Computed values

| formula | system | functional | remark | boron-11 quadrupole coupling constant (QCC) [MHz] | quadrupolar asymmetry parameter η$_Q$ | integrated spin magnetization in the atom's Voronoi volume [electrons] | N$_s$↑ − N$_s$↓ in the atom's PAW sphere [electrons] | N$_p$↑ − N$_p$↓ in the atom's PAW sphere [electrons] |
|---|---|---|---|---|---|---|---|---|
| zincblende boron nitride | N-site O complexed with B-site Si, charge +1, spin 1/2, about Cs symmetry, nucleus: B with 4 N at 1.56 to 1.58 Å, 2.44 Å from the atom with the most spin | DFT-HSE06 | this charge is never the stable one | 0.23 | 0.22 | 0.005 | 0.001 | 0.001 |